Calculated properties

| compound | case | method | remark | result |
|---|---|---|---|---|
| a-SiO2 with 4.1 OH/nm² | reaction O-SiHCl2* + H2O → O-SiHCl(OH)* + HCl (co-reactant's ligand exchange; following O-H* + SiHCl3 → O-SiHCl2* + HCl; the grafted Si is bonded to one O of the surface), 1.45 nm² cell | transition-state theory on RPBE//r2SCAN+rVV10 | r2SCAN+rVV10 missed its lab check on barriers; one patch of a glass that a learned potential made | log₁₀ of the rate of crossing the barrier from the gas, per free site, in s⁻¹, at p = 1 Torr and T = 100 °C -5.6; log₁₀ of the rate of crossing the barrier from the gas, per free site, in s⁻¹, at p = 1 Torr and T = 200 °C -4.2; log₁₀ of the rate of crossing the barrier from the gas, per free site, in s⁻¹, at p = 1 Torr and T = 300 °C -3.3; log₁₀ of the rate of crossing the barrier from the gas, per free site, in s⁻¹, at p = 1 Torr and T = 400 °C -2.6 |
| (2×1) Si(100) with Cl on every dimer atom, one each | etch step (*O)2(*SiCl)SiCl + HCl(g) → (*O)2SiCl2 + *SiHCl (HCl breaking the Si-Si dimer bond; O inserted in two of its back bonds), 1.18 nm² cell | transition-state theory on ωB97M-V//r2SCAN+rVV10 | r2SCAN+rVV10 missed its lab check on barriers | log10 of the rate per vacant site in s⁻¹ for barrier crossing from the gas phase, 1 Torr and 25 °C -28.6; log10 of the rate per vacant site in s⁻¹ for barrier crossing from the gas phase, 1 Torr and 250 °C -15.1; log10 of the rate per vacant site in s⁻¹ for barrier crossing from the gas phase, 1 Torr and 600 °C -7.8; log10 of the surface reaction rate constant in s⁻¹ at 25 °C, from the adsorbed state -21.8 |